According to r2SCAN meta-GGA, double perovskite Sm2MgIrO6 has a rms displacement along one axis at 298 K (Sm) of 0.068 Å, a rms displacement along one axis at 298 K (Mg) of 0.068 Å, a rms displacement along one axis at 298 K (Ir) of 0.051 Å and a rms displacement along one axis at 298 K (O) of 0.078 Å.